formula  space group  case  method  result
Sn3Ge4C  P3m1, no. 156  V_C (q = 0), 32-atom supercell  optB88-vdW  average DOS within approximately ±0.4 eV of the Fermi level 0.255 states/eV per atom
Sr3Mn2FeO9 (strontium manganese iron oxide)  P3m1, no. 156  V_Mn (q = 0) (site 1 of 2), 45-atom supercell  r2SCAN  spin polarisation near the Fermi level -44.63 %; total spin magnetic moment of the cell 6.999 μB; highest spin magnetic moment among all atomic sites 2.532 μB